Computed values

Task: estimate the PBEsol+DMFT result for the (010) face of MnFe2Co8Ni (space group Cmm2) (15.7-Å-thick slab).
Answer: largest lasting moment of a d shell in the paramagnet 2.601 μB and largest instantaneous moment of a d shell 2.979 μB

Q: What does PBEsol+DMFT give for the (110) face of Fe2IrAl3 (space group P4/mmm) (8.2-Å-thick slab)?
A: The largest lasting moment of a d shell in the paramagnet is 1.708 μB, the largest instantaneous moment of a d shell is 2.210 μB and the mass enhancement of the quasiparticles is 2.879.

Q: What does PBEsol+DMFT give for ZrFe4Si2 (space group P42/mnm)?
A: The largest lasting moment of a d shell in the paramagnet is 0.578 μB, the largest instantaneous moment of a d shell is 1.831 μB and the mass enhancement of the quasiparticles is 1.768.

Q: What does PBEsol+DMFT give for a Cr dopant on a Fe site (next to 8 Fe) in Fe6Si (space group R-3m) (1 out of 24)?
A: The largest lasting moment of a d shell in the paramagnet is 2.206 μB and the largest instantaneous moment of a d shell is 2.536 μB.

Q: What does PBEsol+DMFT give for Co5Cu2 (space group R-3m)?
A: The largest lasting moment of a d shell in the paramagnet is 0.838 μB, the largest instantaneous moment of a d shell is 1.633 μB and the mass enhancement of the quasiparticles is 2.286.

Q: What does PBEsol+DMFT give for a neutral Pd-on-P antisite in CrPt4PdP (space group P4/mmm) (28-atom cell)?
A: The largest lasting moment of a d shell in the paramagnet is 3.370 μB and the largest instantaneous moment of a d shell is 3.646 μB.

Q: What does PBEsol+DMFT give for a Ti dopant on a Ga site in beta-GaSe (1 out of 16)?
A: The largest lasting moment of a d shell in the paramagnet is 0.894 μB and the largest instantaneous moment of a d shell is 1.598 μB.

Task: estimate the PBEsol+DMFT result for Co2Pt (space group I4/mmm).
Answer: largest lasting moment of a d shell in the paramagnet 1.040 μB, largest instantaneous moment of a d shell 1.711 μB and mass enhancement of the quasiparticles 2.631

Q: What does PBEsol+DMFT give for a Mn dopant on a Ge site in orthorhombic GeSe (1 out of 16)?
A: The largest lasting moment of a d shell in the paramagnet is 4.791 μB and the largest instantaneous moment of a d shell is 4.814 μB.

Q: What does PBEsol+DMFT give for ThCr2Si2-type RbCo2Se2?
A: The largest lasting moment of a d shell in the paramagnet is 1.687 μB, the largest instantaneous moment of a d shell is 1.952 μB and the mass enhancement of the quasiparticles is 5.170.

Task: estimate the PBEsol+DMFT result for Fe7Ir (space group I4/mmm).
Answer: largest lasting moment of a d shell in the paramagnet 2.209 μB and largest instantaneous moment of a d shell 2.572 μB

Task: estimate the PBEsol+DMFT result for Pd2Ni5 (space group R-3m).
Answer: largest lasting moment of a d shell in the paramagnet 0.474 μB and largest instantaneous moment of a d shell 1.054 μB

Task: estimate the PBEsol+DMFT result for a Zr dopant on a Nb site (8-fold site) in Nb4Mo3Cr (space group P4/mmm) (1 out of 16).
Answer: largest lasting moment of a d shell in the paramagnet 0.395 μB and largest instantaneous moment of a d shell 2.044 μB

Q: What does PBEsol+DMFT give for Ti2MnFePt2Ga2 (space group P-4m2)?
A: The largest lasting moment of a d shell in the paramagnet is 2.480 μB and the largest instantaneous moment of a d shell is 2.946 μB.

Q: What does PBEsol+DMFT give for the (100) face of Ni3Sb (space group I4/mmm) (3.7-Å-thick slab)?
A: The largest lasting moment of a d shell in the paramagnet is 0.320 μB, the largest instantaneous moment of a d shell is 1.005 μB and the mass enhancement of the quasiparticles is 2.120.

Task: estimate the PBEsol+DMFT result for La2Cu9Mn3As7 (space group P-6) (remark: not the ground state).
Answer: largest lasting moment of a d shell in the paramagnet 3.670 μB and largest instantaneous moment of a d shell 3.785 μB

Task: estimate the PBEsol+DMFT result for a Sc dopant on a Hf site in HfCrAl4 (space group Pmma) (25% Sc-doped).
Answer: largest lasting moment of a d shell in the paramagnet 1.408 μB and largest instantaneous moment of a d shell 2.354 μB

Task: estimate the PBEsol+DMFT result for a two-dimensional crystal of GeTiTe3 (space group R-3) (thickness 1 layer).
Answer: largest lasting moment of a d shell in the paramagnet 0.553 μB, largest instantaneous moment of a d shell 1.603 μB and mass enhancement of the quasiparticles 1.593

Task: estimate the PBEsol+DMFT result for pseudobrookite-type Al2TiO5.
Answer: largest lasting moment of a d shell in the paramagnet 0.030 μB and largest instantaneous moment of a d shell 1.171 μB

Task: estimate the PBEsol+DMFT result for the (100) face of VOF (space group Pnma) (10.5-Å-thick slab).
Answer: largest lasting moment of a d shell in the paramagnet 1.971 μB and largest instantaneous moment of a d shell 2.143 μB

Task: estimate the PBEsol+DMFT result for the (100) face of NdCo2B2 (space group I4/mmm) (3.5-Å-thick slab).
Answer: largest lasting moment of a d shell in the paramagnet 0.566 μB, largest instantaneous moment of a d shell 1.526 μB and mass enhancement of the quasiparticles 1.905

Q: What does PBEsol+DMFT give for LaCr6S8 (space group R-3)?
A: The largest lasting moment of a d shell in the paramagnet is 0.263 μB and the largest instantaneous moment of a d shell is 1.902 μB.

Task: estimate the PBEsol+DMFT result for Nb4Ag3 (space group P6/mmm).
Answer: largest lasting moment of a d shell in the paramagnet 0.214 μB, largest instantaneous moment of a d shell 1.815 μB and mass enhancement of the quasiparticles 1.150

Q: What does PBEsol+DMFT give for BaCoS2O8 (space group C2/m)?
A: The largest lasting moment of a d shell in the paramagnet is 2.874 μB and the largest instantaneous moment of a d shell is 2.897 μB.

Task: estimate the PBEsol+DMFT result for a neutral Pb-on-Fe antisite (site 2 of 2) in PbFe2P4O14 (space group P-1) (42-atom cell) (remark: not the ground state).
Answer: largest lasting moment of a d shell in the paramagnet 4.749 μB and largest instantaneous moment of a d shell 4.772 μB

Task: estimate the PBEsol+DMFT result for TaFe4Au (space group F-43m).
Answer: largest lasting moment of a d shell in the paramagnet 1.362 μB and largest instantaneous moment of a d shell 2.169 μB

Q: What does PBEsol+DMFT give for an As dopant on a Te site (site 6 of 7) in Mo3VSeTe7 (space group P3m1) (1 out of 21)?
A: The largest lasting moment of a d shell in the paramagnet is 0.638 μB and the largest instantaneous moment of a d shell is 1.956 μB.

Task: estimate the PBEsol+DMFT result for the neutral Al self-interstitial in TlMnAlF6 (space group P312) (27-atom simulation cell).
Answer: largest lasting moment of a d shell in the paramagnet 4.910 μB and largest instantaneous moment of a d shell 4.919 μB

Task: estimate the PBEsol+DMFT result for a neutral F vacancy (next to 1 Mg and 1 Mn) in MgMn2P2O8F2 (space group P1) (30-atom simulation cell).
Answer: largest lasting moment of a d shell in the paramagnet 4.841 μB and largest instantaneous moment of a d shell 4.856 μB

Q: What does PBEsol+DMFT give for the (001) face of Hf2CoN2 (space group I4/mmm) (5.8-Å-thick slab)?
A: The largest lasting moment of a d shell in the paramagnet is 0.599 μB, the largest instantaneous moment of a d shell is 1.480 μB and the mass enhancement of the quasiparticles is 2.047.

Q: What does PBEsol+DMFT give for a B dopant on a P site in MgNiP (space group P63/mmc) (1 out of 8)?
A: The largest lasting moment of a d shell in the paramagnet is 0.100 μB and the largest instantaneous moment of a d shell is 0.973 μB.

Q: What does PBEsol+DMFT give for a neutral Pt vacancy in Zr2VPt (space group P4/mmm) (32-atom cell)?
A: The largest lasting moment of a d shell in the paramagnet is 1.527 μB and the largest instantaneous moment of a d shell is 2.346 μB.